{"compound": "silicon carbide", "space_group": "F-43m, no. 216", "system": "Nb on Si's site at the C core of the Lomer edge dislocation, Burgers vector 1/2⟨110⟩, line along ⟨110⟩, glide plane (001), core structure: 5/7 ring, one defect per 12.3 Å of line", "method": "dielectric-dependent r²SCAN hybrid on r²SCAN geometries", "remark": "the same calculation in r2SCAN missed its lab check in Si; the crystal between the cell's cores is strongly sheared", "dislocation binding energy of the defect with charge +1, positive if attractive [eV]": 1.37}
{"compound": "2H-tungsten disulfide", "system": "interstitial boron", "method": "hybrid DFT (HSE06)", "remark": "a lower state may be missing; a further charge may be stable; this method missed its lab check", "highest stable defect charge state [e]": 1}
{"compound": "beta-Si3N4", "space_group": "P63/m", "system": "Mg on Si's site next to Ti on Si's site, net spin 1 μB at charge -1 and 0 μB at charge -2", "method": "DFT (r2SCAN)", "remark": "from an extrapolated curve; such barriers missed their lab check, and real ones can be far lower", "E_b,p (classical, CC diagram, q = -2 before capture) [eV]": 0.04, "Marcus barrier height for hole trapping at the defect with charge -2 [eV]": 0.01}
{"compound": "loss of one Cl atom from adsorbed CH3Cl to the surface, forming CH3* and Cl*, on Si-terminated Mo5Si3(110)", "method": "harmonic transition-state theory on RPBE//rev-vdW-DF2", "log₁₀(k_−1/s⁻¹), reverse step, per site with θ = 1 for each reacting adsorbate, T = 300 °C": -3.6, "base-10 logarithm of the reactive sticking coefficient at 300 °C": -7.0}
{"compound": "gas-phase dissociation Pt(MeCp)HMe2 → Pt(MeCp)Me2 + H", "method": "r²SCAN-D4//ωB97X-D3(BJ)", "remark": "not checked against measurements", "bond dissociation energy at 0 K [eV]": 2.82}
{"compound": "o-hafnium oxide", "space_group": "Pca21, no. 29", "system": "magnesium at the hafnium position, charge -1, spin 1/2, about C1 symmetry, nucleus: Mg with 6 O at 2.10 to 2.22 Å, part of the defect, 2.11 Å from the atom with the most spin", "method": "r²SCAN on HSE06 geometries", "remark": "this charge is never the stable one; the electron may be partly the host's own; the isotropic part lacks core polarization", "²⁵Mg Fermi contact term a_iso [MHz]": 2.58, "axial component b of the ²⁵Mg hyperfine tensor (A_∥ = A_iso + 2b) [MHz]": -0.19}
{"compound": "SiCl4* → SiCl3* + Cl* on Si-terminated PtSi(011) (b < a < c) with 5.1 F nm⁻² preadsorbed", "system": "1.58 nm² cell", "method": "rev-vdW-DF2", "remark": "this method missed its lab check on clean surfaces' barriers; the surface itself rearranges; the layer rearranges into a higher form than its reference, and a lower one may exist", "E_TS − E_IS, with the adsorbed reactant as initial state [eV]": 1.94, "E_TS relative to the gas-phase reactant [eV]": 1.59, "ΔΔE_TS (covered − clean, each vs. gas phase) [eV]": 1.45}
{"compound": "amorphous Ga2O3", "system": "Ga atom (bonded to 4 O; 3.18 Å from the defect) at interstitial H (charge -1; as H on metal; nearest metals Ga at 1.7 Å, Ga at 1.8 Å, Ga at 2.6 Å, Ga at 2.9 Å and Ga at 3.2 Å)", "method": "LAK on r²SCAN geometries", "remark": "such values missed their lab check; a learned potential made the glass; usually not the lowest form at this charge", "quadrupole interaction constant C_Q of the ⁷¹Ga nucleus [MHz]": -23.8}
{"compound": "an extra Ni atom in fluorosilicate glass (SiOF) with 7% F", "system": "charge +2, Fermi level at mid-gap, mean over cells' lowest sites", "method": "DD-PBE0 on r²SCAN geometries", "remark": "not checked against measurements; the glass is a bond-switching model", "solution energy referenced to the isolated Ni atom [eV]": -1.28}
{"compound": "the gas-phase ion-pair formation e⁻ + SnCl2(PMe3) → SnCl(PMe3)⁺ + Cl⁻ + e⁻", "method": "CCSD(T)//ωB97X-D3(BJ)", "remark": "not checked against measurements", "0 K thermochemical limit for the reaction [eV]": 6.42}
{"compound": "NbB2", "space_group": "P6/mmm", "system": "interstitial Pd", "method": "DFT (r2SCAN)", "remark": "not checked against measurements; the ideal crystal is unstable in this method; it pushes an atom of B off its site", "solution energy of Pd relative to bulk Pd [eV]": 6.79}
{"compound": "amorphous MgSiO3", "system": "reaction Mg-O + NH3 → Mg-NH2 + H-O of one molecule with one Mg-O bond, lowest found in a search over such bonds", "method": "PBE0-D3(BJ) on r²SCAN+rVV10 geometries", "remark": "barely checked against measurements; a learned potential made the glass; probably about 0.2 eV too low, to judge by coupled cluster on molecules; the search is unsure in glasses with a metal; the attacked bond doesn't fully break", "barrier height ΔE‡ relative to the infinitely separated molecule and glass [eV]": -0.02}
{"compound": "gaseous FeCpEt(CO)2", "system": "name: dicarbonyl(cyclopentadienyl)(ethyl)iron", "method": "binary-encounter-Bethe (BEB) theory on Hartree-Fock orbitals with an ωB97M-V threshold", "remark": "not checked against measurements", "total electron-impact ionization cross section at 50 eV [Å²]": 21.4, "total electron-impact ionization cross section at 70 eV [Å²]": 23.5, "total electron-impact ionization cross section at 100 eV [Å²]": 23.7, "total electron-impact ionization cross section at 200 eV [Å²]": 19.9, "total electron-impact ionization cross section at 500 eV [Å²]": 12.3, "total electron-impact ionization cross section at 1000 eV [Å²]": 7.59}
{"compound": "amorphous ternary oxide containing indium and zinc in a mole ratio of 2 to 1", "system": "In atom (bonded to 5 O at 2.06 to 2.24 Å), defect-free, quenched sample 4", "method": "HSE06 on r²SCAN geometries", "remark": "such values missed their lab check, which had only other elements; a learned potential made the glass", "indium-115 quadrupolar coupling C_Q [MHz]": 363}
{"compound": "bare Rh(111)", "system": "band of the skeletal bend at N bonded to two C and two Rh (mixed with the skeletal bend at Rh bonded to N and 9 Rh; the lower in wavenumber of 2 such; one mode per cell) at the reacting site before the step NMe2* + H* → HNMe2 (earlier: HNMe2 dissociates at a bond to H), 1.0 nm² cell", "method": "rev-vdW-DF2", "remark": "such values missed their lab check in r2SCAN+rVV10", "wave number (harmonic) [1/cm]": 298}
{"compound": "MgAl2O4 spinel", "space_group": "Fd-3m", "system": "Y on Al's site", "method": "r²SCAN with HSE06 band edges", "highest stable defect charge state [e]": 1, "lowest stable net charge [e]": 0.00}